First-principles data

With mBJ, we obtain for Ag5Se2Cl (#12) (+0.8% biaxial strain parallel to (001)) a computed minimum direct band gap of 2.158 eV.

With GGA-PBEsol, we obtain for NbRu8 (#139) a mean atomic volume of 14 Å³ per atom.

With r²SCAN, we obtain for Ti2TlN (R3m) an electronic density of states near the Fermi level (within about 0.2 eV) of 0.588 states/eV per atom and an average Fermi velocity of 2.696 10⁵ m/s.

Calculations on Rb2GeBr2I2 (#139) with r²SCAN yield a bulk modulus of 16 GPa.

Calculations on C2H4P4 (#9) with r2SCAN+rVV10 yield a computed band-gap energy of 2.6 eV.

Calculations on Ti3CrB4 (#166) with vdW-DF3-opt2 yield an electronic density of states near the Fermi level (within about 0.2 eV) of 0.422 states/eV per atom.

With rSCAN, we obtain for LiNbRhTl (#216) an effective mass of electrons of 0.35 m_e.

With optB88-vdW, we obtain for BaCaPH (#186) an effective mass of electrons of 1.27 m_e.